DFT results

Within PBE, Al2AsGaSb2 (P3m1) is found to have an elastic constant C13 of 26.39 GPa, an elastic constant C33 of 108.8 GPa, an elastic constant C44 of 28.07 GPa, a ν (Hill average) of 0.250, an empirically estimated Vickers hardness of 4.823 GPa and a polycrystalline longitudinal sound velocity of 4.666 km s⁻¹. Within PBEsol, LiS3SeTeY3 (P-6) is found to have a calculated energy band gap of 1.57 eV.